PBEsol ΔSCF on r2SCAN+rVV10 geometries run on fluorinated monoclinic HfO2(-111), with 18.3 F per nm², C atom (bonded to 3 H and N; C-N 1.45 Å; one of 9 alike) of intact adsorbed Ta(NMe2)5, coverage 0.76 per nm² (remark: its lab check passed, but had no case like this; the surface is metastable, as it has a lower form; a bond of the surface opens) finished: C 1s BE (vs. E_vac of the adsorbate-free surface, one-point calibration to experiment) = 293.46 eV